Simulation summary

## GeIr2O7 in P2/m
r2SCAN+rVV10 results
largest local moment: 0.39 μB
magnetization: 0.00 T
magnitude of the spin polarisation of the Fermi-level density of states: 0.00 %
energy by which FM order is favored over the best competing order: -22 meV per magnetic atom

## cadmium telluride (CdTe) in Pm-3n, #223
HSE06 results
calculated energy gap: 1.53 eV
measured: CdTe (F-43m): band gap 1.44 eV (298 K)

## ZrMoN in P4/mmm, #123
r²SCAN results
calculated energy gap: 0.00 eV

## ReTe2Cl12 in P-1, #2
HSE06 results
calculated min. direct gap: 2.62 eV

## Mg3Be2(CN2)5 (0 1 0) in C2/m, #12
r²SCAN results
γ_surf: 0.40 J/m^2

## Li5AlTc8N16 in C2/m, #12
r2SCANh results
mean atomic volume: 9.3 A^3/atom

## Rb3Li3CdCoMnSe6 in C2/m, #12
r2SCAN+rVV10 results
calculated energy gap: 1.22 eV

## HfMo2O5 in C2/m, #12
r²SCAN results
E_form: -2.45 eV/atom